DFT results

Q: What does PBEsol give for rhombohedral Mg-Ti-Rh compound Mg₃TiRh₄ (R3̄m)?
A: The compression modulus is 150 GPa.

Task: estimate the vdW-DF3-opt1 result for chalcopyrite MgSiP₂.
Answer: heat of formation -0.45 eV per atom

Task: estimate the PBEsol result for cubic Au-In-Sn compound AuInSn (F4̄3m).
Answer: θ_D from elastic constants 152.4 K

Q: What does rVV10 give for trigonal HgAlSCl (P3m1) (remark: without LO-TO splitting)?
A: The highest-frequency Γ mode without LO–TO splitting is 568 cm^-1.

Task: estimate the HSE06 result for orthorhombic Mo-W-Ir-Cu compound MoWIrCu (F222).
Answer: volume 14.2 Å³/atom

Q: What does HSE06 give for cubic ordered InAs₀.₂₅P₀.₇₅ (Pm3̄m) (+1% [110] uniaxial strain)?
A: The theoretical E_gap is 0.00 eV.

Q: What does r²SCAN+rVV10 give for tetragonal Pd-Ni-Zn-Cd compound Pd₂Ni₄Zn₅Cd (I4/mmm)?
A: The volume is 12.7 Å³/atom.

Task: estimate the SCAN result for half-Heusler LuNiSb (F4̄3m) (remark: doubtful: it includes the strain energy of another functional's geometry).
Answer: heat of formation -0.98 eV per atom